UOs$_2$ (space group P6$_3$/mmc) was studied in PBEsol, where its a equals 5.388 Å and its lattice constant c equals 8.135 Å.
Gallium replacing zinc in SrCa$_2$Zn$_2$ (space group P4/mbm) (1 in 12) was studied in r2SCAN, where its a equals 8.211 Å, its lattice constant c equals 4.514 Å, its ⟨d$_{NN}$⟩ at the dopant site equals 2.619 Å and its ΔV$_{atom}$/V$_{atom}$ equals -0.067 %.
Within r2SCAN, SrIrGaO$_6$ (space group P312) is found to have an a of 5.146 Å and a lattice constant c of 5.355 Å.
Within r2SCAN, ordered Ta$_{0.1}$Nb$_{0.9}$ (space group P4/mmm) is found to have an a of 3.305 Å, a lattice constant c of 16.47 Å, a calculated density of 9.385 g/cm³, a mean distance to the closest neighbouring atom of 2.857 Å and a shortest nearest-neighbor distance of 2.852 Å.
In5AlAs6 (space group P-1) was studied in r2SCAN, where its a equals 3.957 Å, its b lattice parameter equals 7.978 Å and its lattice constant c equals 8.896 Å.
InAl$_3$P$_3$As (space group C2) was studied in r2SCAN, where its a equals 7.981 Å, its b lattice parameter equals 11.26 Å and its lattice constant c equals 3.974 Å.
Sc$_6$ZnSb$_2$ (space group P-62m) was studied in r2SCAN, where its a equals 7.750 Å and its lattice constant c equals 3.924 Å.
Mo substituting for Mg in chalcopyrite MgSiP2 (space group I-42d) (25% Mo) was studied in r2SCAN, where its a equals 5.575 Å, its lattice constant c equals 10.58 Å, its average distance from the impurity site to the 4 nearest atoms equals 2.370 Å and its ΔV$_{atom}$/V$_{atom}$ equals -1.477 %.